compound  space group  case  functional  remark  result
tetragonal Zn₄AuPd₃  P4/mmm, tetragonal  (110) surface plane, film thickness 8.2 Å  PET-OMat-S (machine-learned potential)  -  surface energy 1.1 J/m2
trigonal Co₂RuMo₃Si₃  P3m1, trigonal  -  MACE-MPA-0 (machine-learned potential)  -  shear modulus (Hill average) 48.99 GPa; Young's modulus (Hill average) 134.1 GPa; elastic constant C11 263.1 GPa; elastic constant C12 135.1 GPa; elastic constant C13 131.4 GPa; elastic constant C33 215.5 GPa
orthorhombic Zr₃SiN  Cmcm, orthorhombic  (100) surface plane, film thickness 3.4 Å  PET-MAD-S 1.6 (machine-learned potential)  -  surface energy 2.1 J/m2
Na3As-type sodium phosphide  -  (101̄0) surface plane, film thickness 17.1 Å  PBEsol  -  surface energy 0.8 J/m2
orthorhombic Al₅As₃Sb₂  Imm2, orthorhombic  (100) surface plane, film thickness 8.3 Å  SCAN  -  electron affinity 4.1 eV
Fe2Co  P-3m1  -  PET-OMat-S (machine-learned potential)  -  bulk modulus 172 GPa
CaMn3V4O12  Im-3  Se substituting for O, 1 in 24  PBEsol  -  density of states within about 0.4 eV of the Fermi level 0.503 states/eV per atom; spin polarisation near the Fermi level 48.89 %; net spin moment of the cell 37.51 μB; largest spin moment on one atom 3.711 μB
monoclinic TaSi₂C₃  Cm, monoclinic  neutral carbon-on-silicon antisite defect (site 4 of 4), 36-atom cell, μ_i = μ_i(pure element)  OFR2  doubtful: it includes the strain energy of another functional's geometry  defect formation energy 3.1 eV
monoclinic BiSn₇Ni₆  Pm, monoclinic  -  LDA  -  density of states within about 0.4 eV of the Fermi level 0.467 states/eV per atom
α-sodium monouranate  -  (100) surface plane, film thickness 11.4 Å  PBEsol+U+D3(BJ)  -  calculated band gap 2.5 eV
monoclinic BiSc₄AsSe₂  P2/m, monoclinic  -  PBEsol  -  density of states within about 0.4 eV of the Fermi level 0.439 states/eV per atom
orthorhombic AgNi₂Co₂Nb  Imm2, orthorhombic  -  PBEsol  -  density of states within about 0.4 eV of the Fermi level 1.014 states/eV per atom; spin polarisation near the Fermi level -27.83 %; largest spin moment on one atom 0.640 μB; magnetocrystalline anisotropy (positive for an easy axis) 0.016 meV/atom; magnetocrystalline anisotropy per volume (positive for an easy axis) 0.207 MJ/m³; orbital moment of the most magnetic element 0.045 μB
Sc2HfP2  P4/mbm  -  MACE-MPA-0 (machine-learned potential)  -  elastic constant C44 76.07 GPa; Poisson's ratio (Hill average) 0.238; longitudinal speed of sound in a polycrystal 5.782 km/s; transverse speed of sound in a polycrystal 3.389 km/s; elastic Debye temperature 429.9 K
trigonal Ga₂SeS  P3̄m1, trigonal  -  PET-OMAD-S+D3(BJ) (machine-learned potential)  -  volume 22 Å³/atom
trigonal TaSi₂ (tantalum disilicide)  P3₂12, trigonal  beryllium incorporated on the silicon sublattice, sublattice concentration 1/18  PBEsol  -  density of states within about 0.4 eV of the Fermi level 0.279 states/eV per atom
hexagonal Sn₃Zr₅C  P6₃/mcm, hexagonal  neutral missing zirconium atom (8-fold site), 36-atom cell, μ_i = μ_i(pure element)  PBEsol  -  defect formation energy 1.9 eV
IrIn2BiO8  Cmmm  (010) surface, 3.5 Å film  HSE06  not the ground state  ionization energy 6.3 eV
orthorhombic CoCr₃  Cmcm, orthorhombic  (001) surface plane, film thickness 4.0 Å  PBEsol+DMFT  -  largest lasting moment of a d shell in the paramagnet 0.979 μB; largest instantaneous moment of a d shell 2.364 μB; mass enhancement of the quasiparticles 1.932
HfWRuC  P-6m2  neutral C vacancy, 32-atom cell  HSE06  -  density of states within about 0.4 eV of the Fermi level 0.461 states/eV per atom
BaCdBiF  -  (100) film, about 9 Å thick (on the ordered crystal's own axes)  HISS  -  calculated smallest direct gap 1.110 eV
MnAuO3  P21/m  -  r2SCAN+rVV10  not the ground state  net moment 0.8 μB/atom
cubic VCsCl₆  F4̄3m, cubic  (110) surface plane, film thickness 7.1 Å  PBEsol  -  electron affinity 6.1 eV
triclinic GaIn₄  P1̄, triclinic  -  OFR2  -  density of states within about 0.4 eV of the Fermi level 0.422 states/eV per atom
monoclinic Ag₆YMg  C2/m, monoclinic  lutetium incorporated on the yttrium sublattice, sublattice concentration 1/4  rev-vdW-DF2  -  density of states within about 0.4 eV of the Fermi level 0.377 states/eV per atom
orthorhombic PtRh₂Y₅  Fmmm, orthorhombic  neutral missing platinum atom, 32-atom cell, μ_i = μ_i(pure element)  PBEsol  -  defect formation energy 3.4 eV
monoclinic SnMgPAs  Cc, monoclinic  -  SevenNet-0+D3(BJ) (machine-learned potential)  -  bulk modulus 57 GPa
tetragonal Ni₈Te  I4/mmm, tetragonal  (001) surface plane, film thickness 7.2 Å  PBEsol  -  density of states within about 0.2 eV of the Fermi level 1.509 states/eV per atom; spin polarisation near the Fermi level -57.04 %; largest spin moment on one atom 0.457 μB
Pd13Ag3  Amm2  neutral Pd vacancy (site 4 of 7), 32-atom cell, Pd-rich  r2SCAN+SOC  doubtful: it includes the strain energy of another functional's geometry  defect formation energy 1.2 eV
monoclinic MoWLa₂C₃  Cm, monoclinic  (010) surface plane, film thickness 6.8 Å  rev-vdW-DF2  doubtful: it includes the strain energy of another functional's geometry  surface energy 1.9 J/m2
rhombohedral NiPt₃  R3̄m, rhombohedral  (112̄0) surface plane, film thickness 6.8 Å  PBEsol  -  surface energy 2.4 J/m2
orthorhombic GaInSb₂  Pmc2₁, orthorhombic  aluminum incorporated on the indium sublattice, sublattice concentration 1/8  LDA  doubtful: it includes the strain energy of another functional's geometry  substitution energy -0.2 eV
orthorhombic Pb₅Se₄Te  Immm, orthorhombic  (100) surface plane, film thickness 8.7 Å  PBEsol  -  electron affinity 3.8 eV